Within DFT (PBEsol), AgPt (P4/mmm) (remark: doubtful: it includes the strain energy of another functional's geometry) is found to have an enthalpy of mixing ΔH_mix with respect to pure Fm3̄m platinum and Fm3̄m silver of 68.38 meV atom⁻¹.